{"formula": "Ca2 F8 Zr1", "sg": "No. 114", "xc": "HSE06", "computed energy band gap [eV]": 8.96}
{"formula": "Ba1 K2 Sn1 Te4", "sg": "No. 121", "xc": "HSE06", "computed energy band gap [eV]": 1.64}
{"formula": "C1 Hf2", "sg": "No. 227", "xc": "r2SCAN", "computed energy band gap [eV]": 0.00}
{"formula": "Nb1 O4 Tl3", "sg": "No. 173", "xc": "r²SCANh", "computed energy band gap [eV]": 3.72}